First-principles data

c-Si, Zn–Bi complex (Zn_{Si}–Bi_{Si}), total spin moment of 1 μB in the 0 charge state and 0 μB in the -1 charge state | DD-r2SCAN (remark: from an extrapolated curve; such barriers missed their lab check, and real ones can be far lower) | classical thermal barrier for electron capture from the 1D configuration-coordinate model, starting charge state 0 0.92 eV
electron-attachment-induced fragmentation of vapor-phase Si(O)HBr into SiOBr⁻ and neutral H | CCSD(T)//ωB97X-D3(BJ) (remark: not checked against measurements) | thermodynamic threshold (T = 0 K) 0.20 eV
vacant O site in amorphous InGaZnO4, average of 3 sites, O surrounded by 1 Ga + 2 Zn | HSE (remark: a learned potential made the glass; not checked against measurements; the RPA puts such levels lower in energy; some of its traps are shallow in r2SCAN, and may ionise in a larger cell) | (+2/0) CTL below the CBM -0.23 eV | thermodynamic transition level ε(+2/0) measured downwards from the CBM, after any downhill hop in each charge state -0.28 eV | +2/0 transition level below the conduction band, with both charges kept at one site -0.23 eV
3C-SiC (F-43m, No. 216), vacancy–O complex (Vac_{C}–O_{C}), lowest formation energy configuration for each q | HSE (remark: not checked against measurements) | Ω_rel for q = +2 with EF at the valence-band maximum -2.0 Å^3 | relaxation volume ΔV_rel of the +2 charge state, Fermi energy at the conduction band edge -2.8 Å^3 | minimum dE_f/dε over defect orientations for biaxial tensile strain in the (001) plane, q = +2, EF at the VBM 16 meV/% | max. slope of formation energy vs. (001) biaxial tensile strain across orientational variants of the defect, q = +2, EF = VBM 82 meV/% | dE_f/dε for uniaxial stress ∥ [110] (ε > 0 in tension, q = +2, EF = E_VBM, min. over orientations) -130 meV/% | formation energy change per unit tensile strain under [110] uniaxial stress, highest value over orientations, q = +2, EF at the valence band maximum 147 meV/%
Heusler LuPd2In | r2SCAN + Boltzmann transport with electron-phonon scattering (remark: this method missed its lab check) | phonon-limited electrical resistivity at 295 K 15.1 μΩ-cm | carrier mean free path of the electrons at 295 K, as the ρλ product over the electron-phonon resistivity 6.68 nm
the aqueous equilibrium [Bi(H2O)8]³⁺ + C3H4N2 ⇌ [Bi(C3H4N2)(H2O)7]³⁺ + H2O, ligand, in any protonation state: imidazole | ωB97M-V/C-PCM//B3LYP-D4 with no outer waters (remark: the same calculation in ωB97M-V/SMD missed its lab check) | common logarithm of the equilibrium binding constant at 25 °C 7.3
monomeric trimethylaluminum on bare GaN(10-10), coverage 1.01 × 10¹⁴ cm⁻², molecular state | ωB97M-V//r2SCAN+rVV10 (remark: not checked against measurements; partly dissociated, with a bond stretched by over 18%; counts from the monomer, though the vapour can be largely dimers; at best metastable, as a reacted form is lower in r2SCAN+rVV10) | adsorption energy (negative if bound) -2.50 eV
an isolated pair of neutral K and Kr atoms, lowest electronic state found, relative to the separate atoms | scalar-relativistic r2SCAN (remark: not checked against measurements) | interaction energy ΔE_int at 2 Å 5.611 eV | interaction energy ΔE_int at 2.2 Å 2.887 eV | interaction energy ΔE_int at 2.4 Å 1.467 eV | interaction energy ΔE_int at 2.6 Å 0.743 eV | interaction energy ΔE_int at 2.8 Å 0.380 eV | interaction energy ΔE_int at 3 Å 0.201 eV
O2 on amorphous SiO2 with 4.1 Si-CH3 groups/nm², coverage 0.69 × 10¹⁴ cm⁻², molecular state | r2SCAN+rVV10 (remark: one small patch, and a learned potential made the glass; at best metastable, as a reacted form is lower in r2SCAN+rVV10) | deformation energy of the surface 0.00 eV | adsorbate distortion energy 0.00 eV | interaction energy of the deformed adsorbate and surface -0.14 eV | nonlocal correlation contribution to the adsorption energy (dispersion) -0.10 eV | ΔZPVE upon adsorption 0.01 eV | highest-frequency harmonic mode of the adsorbate 1623 cm-1
clean W(110), reaction [C3H8N]* + Hf(NMe2)4 → NMe2* + [C3H8N]Hf(NMe2)3* (Hf(NMe2)4 = tetrakis(dimethylamido)hafnium) at a full inhibitor layer of trimethylamine (bound by NMe3 → C3H8N* + ½ H2; 3.4 per nm²), 1.48 nm² supercell | optB88-vdW//r2SCAN+rVV10 (remark: not checked against measurements; a structure isn't fully relaxed; from a constrained structure, not a true saddle) | ΔETS (vs. separated reactants) 1.75 eV | reaction barrier from the adsorbed state 2.61 eV
Si-H scission by OH⁻ (aq., Si(GeH3)(SiH3)2-H cluster for SiGe), associative pathway, 3 additional explicit waters, etchant concentration 1 mol/L | r2SCAN-D4/SMD//B3LYP-D4 (remark: this method missed its lab check) | free energy of the pre-reaction complex with respect to the isolated reactants at 25 °C 31.1 kJ mol⁻¹ | G(TS1) − G(separated reactants) for Si–O formation at 25 °C 53.4 kJ mol⁻¹ | free energy of the adduct intermediate relative to the isolated reactants at 25 °C 27.8 kJ mol⁻¹ | ΔG(TS2, Si–H cleavage + H transfer) vs. separated reactants at 25 °C 77.2 kJ mol⁻¹ | product-complex free energy at 25 °C, referenced to the free reactants -56.2 kJ mol⁻¹
amorphous Al2O3 with 7.2 OH per nm², reaction Mo(cht)(CO)3 → Mo(cht)(CO)2* + CO (Mo(cht)(CO)3 = tricarbonyl(cycloheptatriene)molybdenum) at a full inhibitor layer of (dimethylamino)trimethylsilane (bound by SiMe3(NMe2) + H* → SiC3H9* + C2H7N; 2.7 per nm²), less one molecule per cell,, 1.11 nm² cell, gas at 10 Pa | transition-state theory on optB88-vdW//r2SCAN+rVV10 (remark: not checked against measurements; an unconfirmed saddle; one patch of a glass that a learned potential made; the slab has a lower form; with estimated vibrations) | log10 of the net rate per site in s⁻¹ at 150 °C, ignoring competing reactions -8.2 | log10 of the net rate per site in s⁻¹ at 250 °C, ignoring competing reactions -7.2 | log10 of the net rate per site in s⁻¹ at 350 °C, ignoring competing reactions -6.5
Cl substituting for Ru at the Σ9 (221)[1-10] symmetric tilt grain boundary in CsCl-type RuAl, one solute atom per 0.80 nm² | RPBE (remark: not checked against measurements; the solute relaxes over 1 Å off that site) | minimum segregation energy over all sites, relative to a substitutional site in bulk RuAl (negative if bound) -1.57 eV
gas-phase ion-pair formation e⁻ + MeCp → C6H6⁺ (SMILES CC1=CC=C[C]1) + H⁻ + e⁻, parent molecule: methylcyclopentadienyl radical | CCSD(T)//ωB97X-D3(BJ) (remark: not checked against measurements; a ground state's spin is unsure) | thermodynamic threshold (T = 0 K) 12.36 eV
sigma-5 (310)[001] symmetric tilt grain boundary in fcc Ir with Ti impurity, substituted for Ir where the boundary is most open, one solute atom per 0.94 nm² of grain boundary | r²SCAN (remark: this method missed its lab check) | E_seg relative to a substitutional site in bulk Ir (negative if bound) -0.03 eV
amorphous indium-gallium oxide (1:1 In:Ga), O atom (bonded to 3 In and 1 Ga; 3.18 Å from the defect) at interstitial H (charge -1; as H on metal; nearest metals In at 1.8 Å, Ga at 2.1 Å, In at 2.3 Å, Ga at 3.3 Å and In at 3.4 Å) | r²SCAN (remark: not checked against measurements; a learned potential made the glass; usually not the lowest form at this charge; without the cell's charged background, about 0.2 eV higher per unit of positive charge; with the core hole its sign may differ) | initial-state contribution to the O 1s binding energy shift from the average over O atoms in the defect-free film -0.20 eV | initial-state ΔBE(O 1s) vs. the same atom without the defect -0.18 eV
Pt(PF3)3 + SiH4 → PtH(SiH3)(PF3)3 (gas phase, oxidative addition) | PBE0-D3(BJ)//ωB97X-D3(BJ) (remark: the same calculation in ωB97M-V missed its lab check on transition metals' reaction enthalpies) | ΔH_rxn at 298 K -53.1 kJ mol⁻¹
fluorinated β-Ga2O3(010) with 11.6 F/nm², reaction Ga* + F* + HI(g) → GaI* + HF(g) at a top Ga atom (originally bonded to 3 F and 2 O), 1.37 nm² surface cell | rev-vdW-DF2//r2SCAN+rVV10 (remark: not checked against measurements; the surface is metastable, as it has a lower form) | energy of reaction for ligand uptake -0.75 eV
gaseous ZrF(OH)3, name: fluorotrihydroxozirconium | ωB97M-V//ωB97X-D3(BJ) | O 2p character of the orbital vacated on vertical ionization 99 % | RMS radius of the orbital vacated by vertical ionization 2.0 angstrom
a-Al2O3/bixbyite In2O3(001), O atom (bonded to 2 Al at 1.77 to 1.79 Å and 2 In at 2.23 to 2.46 Å; 4.4 Å from the defect's centre; at the interface) at an O vacancy (charge +2; 1.2 Å into the amorphous Al2O3 from the interface) in a stack | PBEsol ΔSCF on HSE06 geometries (remark: atoms' shifts narrowly missed their lab check; one small model of the interface; not converged with the cell's size) | core-level O 1s binding-energy shift (relative to the mean line inside the bixbyite In2O3 without the defect) 1.39 eV | initial-state part of the O 1s shift (relative to the mean line inside the bixbyite In2O3 without the defect) 0.48 eV
Σ3 (112)[1-10] symmetric tilt CSL boundary in CsCl-type IrAl with Ir substituted by W, areal solute density 1/0.88 nm⁻² | r²SCAN (remark: not checked against measurements) | minimum segregation energy over all sites, relative to a substitutional site in bulk IrAl (negative if bound) -0.25 eV
tetragonal (P42/nmc) ZrO2 with Zn on 3.12% of the cation sites and compensating vacancies on 1.56% of the O sites, clamped to the polar phase's (111) plane at -2% biaxial strain, in its own lowest orientation, one quasi-random Zr31ZnO63 cell | r²SCAN (remark: not checked against measurements) | mean electronic dielectric constant 4.99
TiN(111)/o-Hf0.5Zr0.5O2/TiN(111) capacitor with 5.6 excess O atoms/nm², Ti atom (bonded to 1 O at 2.00 Å and 6 N at 2.12 to 2.23 Å; bonded to the added O; 2.5 Å into the electrode from the electrode's outer plane that the polarization points away from) at interstitial O (2.6 Å into the electrode from the electrode's outer plane that the polarization points towards) in a stack | r2SCAN ΔSCF (remark: atoms' shifts narrowly missed their lab check; one small model of the interface; the oxide has a head-to-head domain wall) | Ti 2p3/2 binding energy relative to the Fermi level, calibrated to one measured line 455.57 eV | Ti 2p core-level shift (CLS) referenced to the mean binding energy within the electrode in the absence of the defect 0.41 eV
the gas-phase reaction GeMe3(OSiH3) → GeMe3 + OSiH3 | ωB97M(2)//PBE0-D3(BJ) (remark: not checked against measurements) | bond strength as the dissociation enthalpy at T = 298 K 475.8 kJ mol⁻¹
antipolar Pbca Hf0.5Zr0.5O2 (100) slab in vacuum (6 cation layers), cations ordered in alternating Hf and Zr planes, 4 H2O added to each face of the 27 Å² surface cell, Miller indices for a 10.0 × 5.2 × 5.1 Å cell | LDA on r2SCAN+rVV10 geometries (remark: not checked against measurements) | relative energy (references: bulk monoclinic P21/c and free H2O, 0 K) -467.1 meV per cation | bulk energy of the parent phase with respect to monoclinic P21/c bulk 26.8 meV per cation
Sc-doped wurtzite GaN with Sc on 33.3% of cation sites, unstressed, disorder represented by a single Ga32Sc16N48 quasirandom cell | r2SCAN+rVV10 | average Bader charge of Ga 1.64 e | average Bader charge of Sc 1.89 e | average Bader charge of N -1.73 e
porous carbon-doped oxide (SiCOH) with a methyl-to-silicon ratio of 2:3 (Si27C18O45H54 supercell), reaction Si-O + HCl → Si-Cl + H-O of one molecule with one Si-O bond, for one representative 1.62 Å Si–O bond, attacked Si coordinated by 3 O and 1 C, leaving O by 2 Si, Si–O–Si angle 141° | r2SCAN on r2SCAN+rVV10 geometries (remark: barely checked against measurements; the glass is a bond-switching model; probably about 0.2 eV too low, to judge by coupled cluster on molecules) | energy of the transition state with respect to the separated reactants (free molecule and glass) 1.31 eV | barrier height from the molecule's lowest-energy configuration adjacent to the bond 1.53 eV
beta-Si3N4, O–Si complex (O_{i}–Si_{N}), charge 0, spin 1/2, on the N site with 3 Si at a mean 1.74 Å, about C1 symmetry, nucleus: Si with 4 N at 1.71 to 1.74 Å, 3.44 Å from the atom with the most spin | DD-PBE0 on HSE06 geometries (remark: this charge is never the stable one; the isotropic part lacks core polarization) | ²⁹Si Fermi contact term -5.56 MHz | anisotropic ²⁹Si hyperfine constant b (A∥ = a + 2b) -0.40 MHz
clean Pt(111) vs. amorphous SiO2 with 4.1 OH/nm², initial uptake of dichlorobis(cyclopentadienyl)hafnium with no inhibitor, gas-phase precursor at a pressure of 10 Pa | transition-state theory on optB88-vdW//r2SCAN+rVV10 (no better than guessing on published processes) (remark: r2SCAN+rVV10 missed its lab check on sticking probabilities; first steps on ideal surfaces, not a film's selectivity; one patch of a glass that a learned potential made; the reference surface relaxed to a lower form; the slab has a lower form; this approach missed its lab check on selectivity; uptake on Pt(111) may be too high; uptake on SiO2 may be too low) | log10 of the ratio of the uptake rate on Pt(111) to that on SiO2 at 250 °C 2.2 | log10 of the ratio of the uptake rate on Pt(111) to that on SiO2 at 350 °C 2.9
Ta(CH3O)2(a) + H(a) → Ta(CH3O)(a) + CH3OH(a) on TaSi2(10-12) (Si-terminated) | r2SCAN+rVV10//rev-vdW-DF2 (remark: the same calculation in rev-vdW-DF2 missed its lab check; a lower path, on which other bonds change too, may exist) | Ea relative to separately adsorbed reactants 1.86 eV
amorphous In-Ga-Zn oxide (In:Ga:Zn = 5:1:3), Zn atom (bonded to 4 O; to 5 O without the defect; 2.73 Å from the defect) at interstitial H (charge -1; as H on metal; nearest metals In at 1.8 Å, In at 2.3 Å, In at 2.4 Å, Zn at 2.7 Å and In at 3.4 Å) | LAK on r2SCAN geometries (remark: such values missed their lab check; a learned potential made the glass; usually not the lowest form at this charge; includes a lasting rearrangement of the glass) | ⁶⁷Zn C_Q 27.9 MHz
a-ZrO2, one Ar atom, at the migration bottleneck of one glass model, inside a ring with 5 Zr and 5 O members, centred 1.75 Å from the nearest atom before gas insertion, tightest contact 2.45 Å from guest Ar to host O | r2SCAN on r2SCAN+rVV10 geometries (remark: not checked against measurements; a learned potential made the glass; bonds of the glass change; a lower path may be missing) | permeation barrier (highest point on the lowest-barrier path through the glass, relative to the free gas) 5.60 eV | activation energy for diffusion, from the most stable site to the top of the easiest path through the glass 3.97 eV